Calculated properties

SrCeN₂ (space group R3̄m) by HSE06 hybrid DFT → calculated smallest direct gap 2.10 eV